DFT results

compound, case, theory, remark, segregation energy from its most stable site in bulk Rh (negative if bound) [eV]
W grain boundary diffusion along the Σ9 (221)[1-10] symmetric tilt boundary in fcc Rh, -, r²SCAN, this method missed its lab check, -0.17
O diffusion along the coincidence interface of Rh(111) with Si-terminated 3C-SiC(111), "4:3 coincidence cell, rotation angle 30°, SiC strained by 0.7% and 0.7%", GGA-PBEsol, the same calculation in r2SCAN missed its lab check; an idealized interface, -1.74
W diffusion along the coincidence interface of Rh(111) with Al-terminated α-Al2O3(0001), "3:1 coincidence cell, rotation angle 30°, Al2O3 strained by -2.2% and -2.2%", r²SCAN, this method missed its lab check; an idealized interface; the cell's two interfaces act on each other across the thin layer, -0.33